Computed values

formula  symmetry  system  theory  remark  K_0 [GPa]
ZrTi3O8  Cmmm  -  rigid-ion Morse (force field)  -  234
PbAs2O6  P-31m  in the unit cell of HgAs2O6  MACE-MPA-0 (machine-learned potential)  -  168
KTlCl2  P-3m1  -  PET-MAD-S 1.6 (machine-learned potential)  -  19
CdFeSeTe  R3m  -  PET-OMat-S (machine-learned potential)  not the ground state  41
Ru6PtNiSi4  Pm  -  PET-OMat-S (machine-learned potential)  -  237
Ti3W2Al11  P4mm  -  PET-MAD-S 1.6 (machine-learned potential)  -  118
CdZnAsCl  R3m  -  PET-OMAD-S (machine-learned potential)  -  29
Cd5SeTe4  R3m  -  bond-order (force field)  -  39